## hexagonal gadolinium(III) oxide (No. 164), ε$_{biax}$ = +0.5% in the (10$\bar{1}$0) plane
DFT (PBEsol) results
unit-cell parameter c: 5.863 angstrom
mass density: 8.642 g/cc
avg. NN distance r$_{NN}$: 2.295 angstrom
smallest first-neighbour distance of oxygen: 2.229 angstrom
longest O bond length in the first coordination shell: 2.599 angstrom
strain component in the direction normal to (10$\bar{1}$0): -0.593 %
expt.: unstrained Gd2O3 (cubic D5_3, Ia-3): density 7.407 g/cm³